an optimally tuned hybrid (PBE-based) gives SrLa2Cu2ZnTe3Se3 in Cm a tuned share of exact exchange at short range of 34.2 % and a spread of the Wannier function that it's tuned on of 3.09 Å².

an optimally tuned hybrid (PBE-based) gives orthorhombic In2 O5 Sn1 in Cmcm a tuned share of exact exchange at short range of 25.9 % and a spread of the Wannier function that it's tuned on of 0.98 Å².

an optimally tuned hybrid (PBE-based) predicts that rhombohedral Ba1 Ca1 Te2 in R-3m has a tuned share of exact exchange at short range of 40.8 % and a spread of the Wannier function that it's tuned on of 3.20 Å².

an optimally tuned hybrid (PBE-based) predicts that InGeSe3 in P-31m has a tuned share of exact exchange at short range of 25.9 % and a spread of the Wannier function that it's tuned on of 5.83 Å².

an optimally tuned hybrid (PBE-based) predicts that weberite-type La3NbO7 in Pnma has a tuned share of exact exchange at short range of 24.7 % and a spread of the Wannier function that it's tuned on of 1.57 Å².

an optimally tuned hybrid (PBE-based) gives orthorhombic Al2 Bi1 La1 O6 in Cmc21 a tuned share of exact exchange at short range of 27.5 % and a spread of the Wannier function that it's tuned on of 1.44 Å².

an optimally tuned hybrid (PBE-based) gives tetragonal Ba27 O28 in I4/mmm a tuned share of exact exchange at short range of 23.3 % and a spread of the Wannier function that it's tuned on of 2.74 Å².

an optimally tuned hybrid (PBE-based) predicts that triclinic Hf3 O8 Zr1 in P-1 has a tuned share of exact exchange at short range of 27.4 % and a spread of the Wannier function that it's tuned on of 1.06 Å².

an optimally tuned hybrid (PBE-based) predicts that orthorhombic H2 O2 Zn2 in Pmn21 has a tuned share of exact exchange at short range of 26.7 % and a spread of the Wannier function that it's tuned on of 1.07 Å².

an optimally tuned hybrid (PBE-based) predicts that orthorhombic barium sulphate in Pnma has a tuned share of exact exchange at short range of 40.2 % and a spread of the Wannier function that it's tuned on of 3.13 Å².

an optimally tuned hybrid (PBE-based) predicts that Dion–Jacobson layered perovskite CsBa2Nb3O10 has a tuned share of exact exchange at short range of 20.1 % and a spread of the Wannier function that it's tuned on of 1.67 Å².

an optimally tuned hybrid (PBE-based) gives rhombohedral N2 Sc1 Y1 in R-3m a tuned share of exact exchange at short range of 14.9 % and a spread of the Wannier function that it's tuned on of 1.97 Å².

an optimally tuned hybrid (PBE-based) gives Rb3Ba5TiNb2VO15(O2) in P1 a tuned share of exact exchange at short range of 24.1 % and a spread of the Wannier function that it's tuned on of 1.35 Å².

an optimally tuned hybrid (PBE-based) gives cubic La3 Sb1 Te3 in P213 a tuned share of exact exchange at short range of 16.0 % and a spread of the Wannier function that it's tuned on of 5.07 Å².

an optimally tuned hybrid (PBE-based) gives trigonal As1 B6 P5 in P31m a tuned share of exact exchange at short range of 23.6 % and a spread of the Wannier function that it's tuned on of 2.92 Å².

an optimally tuned hybrid (PBE-based) predicts that cubic Al1 C6 Cs2 Mn1 N6 in Fm-3m has a tuned share of exact exchange at short range of 7.0 % and a spread of the Wannier function that it's tuned on of 4.41 Å².

an optimally tuned hybrid (PBE-based) gives BiSc2SbO8 in Imm2 a tuned share of exact exchange at short range of 27.1 % and a spread of the Wannier function that it's tuned on of 1.00 Å².

an optimally tuned hybrid (PBE-based) gives Cs7GeAs7S15 in P1 a tuned share of exact exchange at short range of 28.9 % and a spread of the Wannier function that it's tuned on of 2.40 Å².

an optimally tuned hybrid (PBE-based) predicts that rhombohedral Ca1 Hg1 O2 in R-3m has a tuned share of exact exchange at short range of 24.5 % and a spread of the Wannier function that it's tuned on of 1.04 Å².

an optimally tuned hybrid (PBE-based) gives orthorhombic silver metaantimonate in Pmma a tuned share of exact exchange at short range of 40.7 % and a spread of the Wannier function that it's tuned on of 0.71 Å².

an optimally tuned hybrid (PBE-based) gives tetragonal Ge1 Hf2 O8 Si1 in I-4m2 a tuned share of exact exchange at short range of 28.5 % and a spread of the Wannier function that it's tuned on of 0.95 Å².

an optimally tuned hybrid (PBE-based) gives rutile tin(IV) oxide a tuned share of exact exchange at short range of 25.4 % and a spread of the Wannier function that it's tuned on of 0.87 Å².

an optimally tuned hybrid (PBE-based) predicts that Al7Sb2Te8 in C2 has a tuned share of exact exchange at short range of 37.0 % and a spread of the Wannier function that it's tuned on of 3.06 Å².

an optimally tuned hybrid (PBE-based) predicts that monoclinic BGSe in Pc has a tuned share of exact exchange at short range of 33.9 % and a spread of the Wannier function that it's tuned on of 2.51 Å².

an optimally tuned hybrid (PBE-based) predicts that monoclinic Cu1 Nb3 O12 Th2 in C2/c has a tuned share of exact exchange at short range of 33.1 % and a spread of the Wannier function that it's tuned on of 2.28 Å².

an optimally tuned hybrid (PBE-based) predicts that Rb3AuSe2 in R-3c has a tuned share of exact exchange at short range of 40.6 % and a spread of the Wannier function that it's tuned on of 3.10 Å².